1. RbAgMnCl6 (space group C2): r²SCAN+U+rVV10 E above hull 67 meV/atom, ρ_calc 2.92 g/cc
2. orthorhombic CmFe₂AsN (space group Cmcm): r2SCAN magnetic moment per Cm site 6.50 μB